{"formula": "monoclinic HfO2", "case": "lanthanum incorporated on the hafnium sublattice adjacent to niobium incorporated on the hafnium sublattice (LaHf–NbHf), net charge +2, spin quantum number 1, approx. C1 local symmetry", "xc": "PBEsol on HSE06 geometries", "total spin-up minus spin-down population of the Hf atoms [electrons]": -0.06, "total spin-up minus spin-down population of the La atoms [electrons]": 0.03, "total spin-up minus spin-down population of the Nb atoms [electrons]": 0.00, "total spin-up minus spin-down population of the O atoms [electrons]": 2.03}